Calculated properties

compound & symmetry & case & method & remark & result \\
\hline
NaSbTe2 & R-3m & - & GLLB-SC & - & m$_h$* (harmonic average over directions) 0.539 m_e \\
carbon (C) & - & 2D slab, +1% uniaxial strain in its plane, at right angles to a shortest lattice vector & PW91 & doubtful: the k-mesh, or the interpolation on it, may be too coarse; without LO-TO splitting & highest-frequency Γ mode without LO–TO splitting 1587 cm^-1 \\